DFT-r2SCAN run on PtPdCd2 (No. 12), Cd(Pt)^0 defect, 36-atom cell finished: average DOS within approximately ±0.4 eV of the Fermi level = 0.390 states/eV per atom
DFT (LDA) run on hexagonal Pd2Ge (P-62m), (10-10) surface, 5.8 Å film finished: average nearest-neighbor distance = 2.465 Å, film thickness t from the outermost nuclear positions = 4.158 Å, minimum atomic pair distance r_min = 2.453 Å
DFT-PBEsol run on Mn2CuSn(100) (No. 40), 8.6 Å film finished: magnetic moment = 1.37 μ_B/atom
DFT-PBE run on TaNb, film, in (010) orientation,, about 14 Å thick ({110} on the underlying cubic axes) finished: work function = 4.76 eV